DFT results

wz-GaN:Mg,Zr with 16.7% Mg and 16.7% Zr as percentages of all cation sites, (0001) film, ε<sub>xx</sub> = ε<sub>yy</sub> = +2%, single SQS cell (Ga<sub>32</sub>Mg<sub>8</sub>Zr<sub>8</sub>N<sub>48</sub>) by r²SCAN (remark: not checked against measurements) => longitudinal sound speed along c at open circuit 6.83 km/s
wz-GaN:Sr,Sn with 12.5% Sr and 12.5% Sn as percentages of all cation sites, relaxed lattice parameters and positions (zero stress), one Ga<sub>36</sub>Sr<sub>6</sub>Sn<sub>6</sub>N<sub>48</sub> SQS, no configurational averaging by HSE (remark: not checked against measurements) => longitudinal sound speed along c at open circuit 6.89 km/s
wz-AlN:Zn,Ta with 33.3% Zn and 16.7% Ta as percentages of all cation sites, relaxed lattice parameters and positions (zero stress), one Al<sub>24</sub>Zn<sub>16</sub>Ta<sub>8</sub>N<sub>48</sub> SQS, no configurational averaging by r2SCAN+rVV10 (remark: linear only in small strains) => longitudinal sound speed along c at open circuit 6.79 km/s
wz-GaN:Mg,Zr with 8.33% Mg and 8.33% Zr as percentages of all cation sites, (0001) film, ε<sub>xx</sub> = ε<sub>yy</sub> = +2%, single SQS cell (Ga<sub>40</sub>Mg<sub>4</sub>Zr<sub>4</sub>N<sub>48</sub>) by LDA (remark: not checked against measurements) => longitudinal sound speed along c at open circuit 7.32 km/s
wurtzite GaN with La on 33.3% of the cation sites, (0001) film at -1% biaxial strain, one quasi-random Ga32La16N48 cell by r²SCAN (remark: not checked against measurements) => longitudinal sound speed along c at open circuit 5.88 km/s
wurtzite-structure Al<sub>0.67</sub>Sc<sub>0.33</sub>N with 16.7% of its cation sites occupied by Y, (0001) film, ε<sub>xx</sub> = ε<sub>yy</sub> = +1%, single SQS cell (Al<sub>24</sub>Sc<sub>16</sub>Y<sub>8</sub>N<sub>48</sub>) by LDA (remark: not checked against measurements) => longitudinal sound speed along c at open circuit 7.59 km/s
wz-AlN:Ca,Zr with 4.17% Ca and 4.17% Zr as percentages of all cation sites, relaxed lattice parameters and positions (zero stress), one Al<sub>44</sub>Ca<sub>2</sub>Zr<sub>2</sub>N<sub>48</sub> SQS, no configurational averaging by HSE => longitudinal sound speed along c at open circuit 10.25 km/s
wurtzite ZnO with Be on 8.33% of the cation sites, (0001) film at -2% biaxial strain, one quasi-random Zn44Be4O48 cell by r2SCAN+rVV10 (remark: not checked against measurements) => longitudinal sound speed along c at open circuit 7.06 km/s
wurtzite ZnO with Na on 16.7% of the cation sites and Ga on 16.7% of the cation sites, stress-free, one quasi-random Zn32Na8Ga8O48 cell by LDA (remark: not checked against measurements; the gap is narrow, which makes responses unsure) => longitudinal sound speed along c at open circuit 6.04 km/s
wurtzite ZnO with indium substituted on 12.5% of cation sites and a compensating cation-vacancy concentration of 6.25% of cation sites, relaxed lattice parameters and positions (zero stress), one Zn<sub>39</sub>In<sub>6</sub>O<sub>48</sub> SQS, no configurational averaging by r²SCAN (remark: not checked against measurements) => longitudinal sound speed along c at open circuit 5.51 km/s
wurtzite-structure AlN with 8.33% of its cation sites occupied by B, (0001) film, ε<sub>xx</sub> = ε<sub>yy</sub> = +3%, single SQS cell (Al<sub>44</sub>B<sub>4</sub>N<sub>48</sub>) by r2SCAN+rVV10 (remark: not checked against measurements) => longitudinal sound speed along c at open circuit 10.62 km/s
wurtzite-structure Ga<sub>0.75</sub>Sc<sub>0.25</sub>N with 16.7% of its cation sites occupied by Y, relaxed lattice parameters and positions (zero stress), one Ga<sub>28</sub>Sc<sub>12</sub>Y<sub>8</sub>N<sub>48</sub> SQS, no configurational averaging by HSE (remark: not checked against measurements) => longitudinal sound speed along c at open circuit 6.62 km/s
wz-AlN:Be,Si with 16.7% Be and 16.7% Si as percentages of all cation sites, relaxed lattice parameters and positions (zero stress), one Al<sub>32</sub>Be<sub>8</sub>Si<sub>8</sub>N<sub>48</sub> SQS, no configurational averaging by r²SCAN => longitudinal sound speed along c at open circuit 11.17 km/s
wurtzite-structure Al<sub>0.67</sub>Sc<sub>0.33</sub>N with 12.5% of its cation sites occupied by Gd, relaxed lattice parameters and positions (zero stress), one Al<sub>26</sub>Sc<sub>16</sub>Gd<sub>6</sub>N<sub>48</sub> SQS, no configurational averaging by r²SCAN => longitudinal sound speed along c at open circuit 7.56 km/s
wurtzite-structure Al<sub>0.83</sub>Sc<sub>0.17</sub>N with 33.3% of its cation sites occupied by Ga, relaxed lattice parameters and positions (zero stress), one Al<sub>24</sub>Ga<sub>16</sub>Sc<sub>8</sub>N<sub>48</sub> SQS, no configurational averaging by HSE => longitudinal sound speed along c at open circuit 8.79 km/s
wurtzite Al<sub>0.75</sub>Sc<sub>0.25</sub>N with zirconium substituted on 6.25% of cation sites and a compensating cation-vacancy concentration of 2.08% of cation sites, (0001) film, ε<sub>xx</sub> = ε<sub>yy</sub> = -2%, single SQS cell (Al<sub>32</sub>Sc<sub>12</sub>Zr<sub>3</sub>N<sub>48</sub>) by r2SCAN+rVV10 (remark: not checked against measurements) => longitudinal sound speed along c at open circuit 8.92 km/s